Calculated properties

Crystal  System  Method  Remark  Result
amorphous ZrO2/amorphous Al2O3 heterostructure  Zr atom (bonded to 5 O at 2.02 to 2.13 Å; 3.6 Å from the defect's centre; 0.8 Å into the amorphous ZrO2 from the interface) at an O vacancy (charge 0; 4.1 Å into the amorphous ZrO2 from the interface) in a stack  PBEsol ΔSCF on HSE06 geometries  atoms' shifts narrowly missed their lab check; one small model of the interface; includes a wider rearrangement of the stack  core-level Zr 3d binding-energy shift (relative to the same atom without the defect) -0.43 eV; initial-state part of the Zr 3d shift (relative to the same atom without the defect) 0.30 eV; final-state (screening) part of the Zr 3d shift (relative to the same atom without the defect) -0.73 eV
β-Si3N4  O(i)–O(i) center, net spin 0 μB at charge 0 and 1 μB at charge -1, in a metastable form at charge -1  HSE06  a lower electronic state was found; such values missed their lab check  emission width at 0 K (electron capture at charge 0) 0.55 eV; emission width at 0 K (hole capture at charge -1) 0.55 eV
PtF6* ⟶ PtF5* + F* on a 5.7 nm⁻² Cl-precovered, Si-terminated PtSi(011) surface (b < a < c)  1.58 nm² cell  harmonic transition-state theory on optB88-vdW//rev-vdW-DF2  the same calculation in rev-vdW-DF2 missed its lab check on clean surfaces' barriers; the surface itself rearranges; the layer rearranges into a higher form than its reference, and a lower one may exist; an adsorbed state may be short-lived; no saddle, as the path falls straight to the products; may be too fast, as any rise to the separated fragments isn't counted; further bonds break past the saddle  log10 of the forward rate constant in s⁻¹ (200 °C) 13.0; log10 of the forward rate constant in s⁻¹ (300 °C) 13.1; log10 of the forward rate constant in s⁻¹ (400 °C) 13.1
tetragonal SrTiO3  Au(Ti), net spin 1 μB at charge -2 and 0 μB at charge -3  HSE06 + one-dimensional multiphonon theory  one charge is never the lowest (negative U); one vibration describes it poorly; depends on the cell's size; may include a distortion of the host itself; such values missed their lab check badly, and real capture can be far faster  direct multiphonon capture cross-section at 300 K (electron capture at charge -2) 4.5e-19 cm²; direct multiphonon capture cross-section at 150 K (electron capture at charge -2) 3.7e-23 cm²; direct multiphonon capture cross-section at 450 K (electron capture at charge -2) 1.1e-17 cm²; direct multiphonon capture coefficient at 300 K (electron capture at charge -2) 5.2e-12 cm³/s; activation energy of the capture cross-section near 300 K (electron capture at charge -2) 0.25 eV
gaseous SiF2(SH)  name: difluoro(sulfanyl)silicon  binary-encounter-Bethe (BEB) theory on G0W0 levels//ωB97X-D3(BJ)  this method missed its lab check  peak total electron-impact ionization cross section 8.68 Å²
O/Al(110) at a coverage of 13.3 atoms/nm²  recoil ejection of O from the surface, kick along the outward normal to the O atom, which has 2 O-Al bonds to the surface and is outermost, 0.90 nm² cell at 0 K, one trajectory after a recoil of 10.72 eV  r²SCAN molecular dynamics  -  greatest force pulling the O back 6.63 eV/Å; rise of the O at the greatest force 0.89 Å; angle of its flight from the normal (as the O comes clear) 17 degrees; kinetic energy of its lateral motion (as the O comes clear) 0.06 eV; kinetic energy of the slab (as the O comes clear) 0.75 eV; largest displacement in the slab (as the O comes clear) 0.42 Å
the reaction CH2NH* → CHNH* + H* on Al/Cu-terminated θ-CuAl2(101)  -  harmonic transition-state theory on r²SCAN+rVV10//rev-vdW-DF2  the same calculation in rev-vdW-DF2 missed its lab check on barriers  log10 of the forward rate constant in s⁻¹ (200 °C) 3.4; log10 of the forward rate constant in s⁻¹ (300 °C) 5.2; log10 of the forward rate constant in s⁻¹ (400 °C) 6.5; log10 of the backward rate constant in s⁻¹ (300 °C, per site at unit coverages) 6.0; log10 of the reaction probability per collision from the gas (300 °C) 0.0
a single Ru adatom on Ag(111) under 3% of biaxial tension  -  RPBE  not checked against measurements  hopping diffusion barrier in the easiest direction 0.020 eV